Calculated properties

Compound	Theory	Remark	Valence offset (film less substrate) [eV]	Conduction offset (film less substrate) [eV]
cubic SrF2(111)/cubic Rb2PtCl6(111) interface	r²SCAN+rVV10 with HSE06 band edges	-	-1.88	4.18
hexagonal Al$_5$C$_3$N(0001) with a cubic SrCl$_2$(111) overlayer	r²SCAN+rVV10 with HSE06 band edges	-	-3.43	0.919
cubic ThO$_2$(110) with a SiO$_2$(100) [P4$_1$2$_1$2] overlayer	r²SCAN+rVV10 with HSE06 band edges	-	-0.878	0.646
trigonal SnS$_2$(0001) with a hexagonal MoS$_2$(0001) overlayer	r²SCAN+rVV10 with HSE06 band edges	-	1.63	0.789
orthorhombic BiGaO$_3$(001) with a cubic RbI(100) overlayer	r²SCAN+rVV10 with HSE06 band edges	-	0.231	1.90
Fm-3m NaCl(100) on P4/nmm Bi2OS2(001), fit 2	r²SCAN+rVV10 with HSE06 band edges	-	-2.06	3.69
Fm-3m NaBr(100) on P-3m1 CaMg2Sb2(0001)	r²SCAN+rVV10 with HSE06 band edges	-	-3.97	0.197
rhombohedral Sb$_2$Te$_3$(0001) with a hexagonal BN(0001) overlayer	r²SCAN+rVV10 with HSE06 band edges	-	-1.91	3.39
P42/mnm ZnF2(101) on P2/c NiWO4(120), fit 2	r²SCAN+rVV10 with HSE06 band edges	-	-2.53	-0.265
C2221 BaNb2O6(010) on Pnnm FeP2(010)	r²SCAN+rVV10 with HSE06 band edges	-	-2.93	-0.206
trigonal La$_2$O$_3$(0001) with a trigonal La$_2$O$_2$S(0001) overlayer	r²SCAN+rVV10 with HSE06 band edges	-	0.758	-0.433
P-3m1 SnS2(0001) on Fm-3m ZrO2(111), fit 2	r²SCAN+rVV10 with HSE06 band edges	-	0.636	-2.08
TiO$_2$(100) [P4$_2$/mnm] with a hexagonal GaS(0001) overlayer	r²SCAN+rVV10 with HSE06 band edges	-	2.29	1.19
rhombohedral Al$_2$O$_3$(0001) with a trigonal AlPO$_4$(0001) overlayer	r²SCAN+rVV10 with HSE06 band edges	-	-0.932	-1.29
monoclinic As$_2$Te$_3$(001) with a trigonal MgI$_2$(0001) overlayer	r²SCAN+rVV10 with HSE06 band edges	-	-1.93	1.54
tetragonal BaS$_3$(001) with a cubic BaTe(100) overlayer	r²SCAN+rVV10 with HSE06 band edges	-	1.94	1.53
R3m InGaZnO4(11-20) on F-43m AlP(110)	r²SCAN+rVV10 with HSE06 band edges	-	-1.54	-0.819
orthorhombic CsO(010) with a cubic KCl(100) overlayer	r²SCAN+rVV10 with HSE06 band edges	-	-3.58	-0.210
tetragonal CuGaSe$_2$(101) with a cubic BaF$_2$(110) overlayer, coincidence cell 2	r²SCAN+rVV10 with HSE06 band edges	-	-4.67	2.81
SnSe(100) [Pnma] with an orthorhombic BaGeO$_3$(001) overlayer	r²SCAN+rVV10 with HSE06 band edges	-	-3.27	1.26
hexagonal ZnS(0001)A [4H polytype] with a cubic CuBr(111)B overlayer, coincidence cell 2	r²SCAN+rVV10 with HSE06 band edges	-	1.12	-0.133
P42/mnm GeO2(100) on P3121 BaZnO2(10-10), fit 2	r²SCAN+rVV10 with HSE06 band edges	-	-2.38	-2.61
Pm-3m KZnF3(110) on Fd-3m Y2Ti2O7(110)	r²SCAN+rVV10 with HSE06 band edges	-	-1.69	0.188
cubic Cs$_2$SnCl$_6$(100) with a tetragonal WO$_3$(001) overlayer	r²SCAN+rVV10 with HSE06 band edges	-	-1.38	-3.63
monoclinic ScTaO$_4$(010) with a cubic SrF$_2$(111) overlayer	r²SCAN+rVV10 with HSE06 band edges	-	-2.22	1.06
F-43m CuI(110) on P2/c ScTaO4(110)	r²SCAN+rVV10 with HSE06 band edges	-	3.11	-0.128
I4/mmm SnF4(001) on F-43m CdS(110), fit 2	r²SCAN+rVV10 with HSE06 band edges	-	-5.23	-1.80
tetragonal BaHfN$_2$(001) with a cubic InP(100) overlayer	r²SCAN+rVV10 with HSE06 band edges	-	0.210	-0.551
tetragonal AgAlTe$_2$(110) with a tetragonal AgGaTe$_2$(110) overlayer	r²SCAN+rVV10 with HSE06 band edges	-	0.281	-0.623
R-3c Al2O3(11-23) on R-3m RbDyO2(10-14)	r²SCAN+rVV10 with HSE06 band edges	4f levels left out	-0.542	2.62
hexagonal BN(0001) with a cubic Cu$_2$O(110) overlayer	r²SCAN+rVV10 with HSE06 band edges	-	2.67	-0.899
orthorhombic Ag$_2$GeS$_3$(110) with a cubic RbCl(100) overlayer	r²SCAN+rVV10 with HSE06 band edges	-	-2.70	1.97